Q: What does PET-OMAD-S (machine-learned potential) give for TiCu3Al2(10-10) surface [P63/mmc, hexagonal] (t_film = 10.6 Å)?
A: The surface energy is 1.91 J/m^2.

Q: What does r2SCAN+SOC give for the (010) surface of BaWN3 [C2/m] (7.7 Å film) (remark: doubtful: it includes the strain energy of another functional's geometry)?
A: The surface energy is 0.74 J/m^2.